DFT results

Mg7CdZn2S6Se4 in P1 | PBE (remark: doubtful: it includes the strain energy of another functional's geometry) | E_mix (ref. Cd₄ZnS₃Se₂ and Mg₄ZnS₃Se₂, both Imm2): -0.538 meV per atom